[HSE06] Cs2NaScCl6 double perovskite (Fm-3m), -2% isotropic strain within the (001) plane (remark: doubtful): electron effective mass m* = 2.41 mₑ
[LDA] Rb3SiH7 (P4/mbm): electron effective mass m* = 0.70 mₑ
[rev-vdW-DF2] N3Cl (Cmc21), at 1 GPa: electron effective mass m* = 1.39 mₑ
[SCAN] Sn2ZrPbO6 (P4mm): electron effective mass m* = 0.36 mₑ
[PBEsol] CsAcSe2 (P6_3/mmc): electron effective mass m* = 0.53 mₑ
[r²SCAN] Pb4SSeTe2 (Imma), applied [010]–[001] shear of +4.5%: electron effective mass m* = 0.15 mₑ
[r²SCAN] Ge4SO7 (R3): electron effective mass m* = 0.24 mₑ
[PBEsol] Ga4TeSeS2, ultrathin sheet: electron effective mass m* = 0.21 mₑ